Computed values

Within r²SCAN, LaYO3 [C2/m] (-3% biaxial strain in the (001) plane, other dimensions held) is found to have an orientationally averaged effective hole mass (harmonic average) of 2.003 m0, a strain-induced change in total energy of 31.23 meV per atom and an average in-plane normal stress (+ tensile, − compressive) of -11.40 GPa. Ba3O9Ti2Zr [Amm2, orthorhombic] (+2% biaxial strain in the (001) plane) was studied in r2SCAN+D3(BJ)-ATM (remark: doubtful), where its orientationally averaged effective hole mass (harmonic average) equals 1.486 m0. rhombohedral BaTiO3 [R3m] (-1% biaxial strain in the (0001) plane) was studied in GGA-PBEsol (remark: doubtful), where its orientationally averaged effective hole mass (harmonic average) equals 1.165 m0. In8S3Se5 [Cm, monoclinic] was studied in r2SCAN+D3(BJ), where its orientationally averaged effective hole mass (harmonic average) equals 0.283 m0. Al4AsP3 [I-42m, tetragonal] (+1% biaxial strain in the (001) plane) was studied in DFT-LDA, where its orientationally averaged effective hole mass (harmonic average) equals 0.316 m0, its strain-induced change in total energy equals 1.616 meV per atom and its average in-plane normal stress (+ tensile, − compressive) equals 1.247 GPa. Ba2Nb2O12SrZr2 [R-3m, rhombohedral] was studied in GGA-PBE, where its orientationally averaged effective hole mass (harmonic average) equals 1.403 m0. Within r²SCAN, ZrSiC2 [Cm] is found to have an orientationally averaged effective hole mass (harmonic average) of 1.723 m0. caesium magnesium fluoride [Pm-3m, cubic] (+3% uniaxial strain along [111], other dimensions held) was studied in GGA-PBEsol (remark: doubtful), where its orientationally averaged effective hole mass (harmonic average) equals 1.288 m0. Within PBE+D3(BJ), CsCl-type caesium bromide (at 2 GPa) is found to have an orientationally averaged effective hole mass (harmonic average) of 0.972 m0. Bi3GeSbTe7 [P3m1, trigonal] was studied in DFT-LDA (remark: doubtful: the gap is so narrow that the bands may be inverted), where its orientationally averaged effective hole mass (harmonic average) equals 0.034 m0. CuLaO6Zr2 [P4/mmm, tetragonal] was studied in revPBE, where its orientationally averaged effective hole mass (harmonic average) equals 3.374 m0. Within GGA-PBEsol, lanthanum stannate pyrochlore (-4.5% biaxial strain in the (001) plane, other dimensions held) is found to have an orientationally averaged effective hole mass (harmonic average) of 0.965 m0, a strain-induced change in total energy of 76.97 meV per atom and an average in-plane normal stress (+ tensile, − compressive) of -21.26 GPa. Within rev-vdW-DF2, Mo2STe3 [Imm2, orthorhombic] (+1% biaxial strain in the (010) plane) is found to have an orientationally averaged effective hole mass (harmonic average) of 1.430 m0, a strain-induced change in total energy of 2.339 meV per atom and an average in-plane normal stress (+ tensile, − compressive) of 1.650 GPa. Within GGA-PBEsol, Pb4S3Te [R-3m, rhombohedral] (remark: doubtful) is found to have an orientationally averaged effective hole mass (harmonic average) of 0.107 m0. Within GGA-PBE, Al5As3P2 [R3m, rhombohedral] (-1% biaxial strain in the (0001) plane) is found to have an orientationally averaged effective hole mass (harmonic average) of 0.289 m0, a strain-induced change in total energy of 2.472 meV per atom and an average in-plane normal stress (+ tensile, − compressive) of -1.723 GPa. MgO8Sc4Zn [F-43m, cubic] (+2.4% uniaxial strain along [001]) was studied in rev-vdW-DF2, where its orientationally averaged effective hole mass (harmonic average) equals 1.143 m0. Within r²SCAN, tritin tetranitride [P31c, trigonal] (remark: doubtful) is found to have an orientationally averaged effective hole mass (harmonic average) of 1.494 m0. Within r²SCAN, Hf3TiO8 [I-42m] (-2.4% uniaxial strain along [110]) is found to have an orientationally averaged effective hole mass (harmonic average) of 1.714 m0, a strain-induced change in total energy of -0.404 meV per atom and a uniaxial normal stress (compression negative) of -0.392 GPa. Within GFN1-xTB (tight binding), alpha-Si3N4 [P31c] is found to have an orientationally averaged effective hole mass (harmonic average) of 2.410 m0. Within GGA-PBE, Sc3InAlN5 [Cm] (+3.6% biaxial strain in the (100) plane, other dimensions held) is found to have an orientationally averaged effective hole mass (harmonic average) of 0.540 m0, a strain-induced change in total energy of 38.76 meV per atom and an average in-plane normal stress (+ tensile, − compressive) of 14.27 GPa. Within r²SCAN, Br6Cs3Sc [Fm-3m, cubic] (remark: doubtful) is found to have an orientationally averaged effective hole mass (harmonic average) of 2.591 m0. LaBiAl2O6 [R32] was studied in PBE+D4, where its orientationally averaged effective hole mass (harmonic average) equals 1.819 m0. Within GGA-PBEsol, AsB2Sb [R3m, rhombohedral] (on the lattice of B2PSb) is found to have an orientationally averaged effective hole mass (harmonic average) of 0.230 m0. AlIn5P6 [Cm, monoclinic] (-1.5% uniaxial strain along [001]) was studied in GGA-PBEsol, where its orientationally averaged effective hole mass (harmonic average) equals 0.194 m0, its strain-induced change in total energy equals 1.023 meV per atom and its uniaxial normal stress (compression negative) equals -0.868 GPa. AlBN2 [Pmm2, orthorhombic] (at 4 GPa) was studied in GLLB-SC (remark: doubtful), where its orientationally averaged effective hole mass (harmonic average) equals 1.140 m0. Within GGA-PBEsol, ditantalum pentoxide [Cmmm, orthorhombic] (+1% biaxial strain in the (001) plane, other dimensions held) is found to have an orientationally averaged effective hole mass (harmonic average) of 2.201 m0, a strain-induced change in total energy of 4.647 meV per atom and an average in-plane normal stress (+ tensile, − compressive) of 5.662 GPa. GaB2N2P [P3m1] was studied in GGA-PBEsol, where its orientationally averaged effective hole mass (harmonic average) equals 0.371 m0, its Voigt–Reuss–Hill shear modulus equals 123.8 GPa, its aggregate Young's modulus Y (VRH) equals 310.1 GPa, its C11 equals 348.4 GPa and its C12 equals 163.9 GPa. Within PW91, MoSeTe [R3m] (+3% shear strain between [1-100] and [0001]) is found to have an orientationally averaged effective hole mass (harmonic average) of 1.031 m0. lanthanum scandium oxide [P3m1, trigonal] (at 8 GPa) was studied in mBJ (remark: doubtful), where its orientationally averaged effective hole mass (harmonic average) equals 2.551 m0. Within GGA-PBEsol, HfMg2O6Zr [P4/mmm, tetragonal] (remark: doubtful) is found to have an orientationally averaged effective hole mass (harmonic average) of 1.633 m0. Within rev-vdW-DF2, B2NP [P-6m2, hexagonal] (at 3 GPa) is found to have an orientationally averaged effective hole mass (harmonic average) of 0.104 m0. KNaNb2O6 [R3m] (+2.4% shear strain between [0001] and [1-100]) was studied in GGA-PBE (remark: doubtful), where its orientationally averaged effective hole mass (harmonic average) equals 1.630 m0.